First-principles data

CoMnS₃ [P2₁/m], (0 1 0) surface, 8.2 Å thick film / r²SCAN / net spin moment: 0.96 μ_B/atom